Calculated properties

clean (1-102)-oriented α-Al2O3 surface, surface Al atom (bonded to 5 O, and to N of the adsorbate; 0.2 Å below the adsorbate-free surface's top heavy atom) beside intact adsorbed pyridine, areal coverage of 0.82 per square nanometer | HSE06 ΔSCF on r2SCAN+rVV10 geometries (remark: its calibration, in a metal, may not carry over) | BE(Al 2p3/2) relative to E_vac of the surface prior to adsorption (single-line experimental calibration): 78.99 eV
AlN(0001) with a 3:4 ratio of adsorbed F to top-layer Al, surface Al atom (bonded to 3 N, and to C and Zn of the adsorbate; 1.7 Å below the adsorbate-free surface's top heavy atom; one of 2 alike) beside intact adsorbed ZnEt2, areal coverage of 1.00 per square nanometer | HSE06 ΔSCF on r2SCAN+rVV10 geometries (remark: its lab check passed, but had no case like this; the slab has an unscreened polarization field; the slab's own field lowers the top's lines by roughly 0.55 eV against the substrate's; its calibration, in a metal, may not carry over; at best metastable, as a reacted form is lower; a bond of the surface opens) | BE(Al 2p3/2) relative to E_vac of the surface prior to adsorption (single-line experimental calibration): 80.21 eV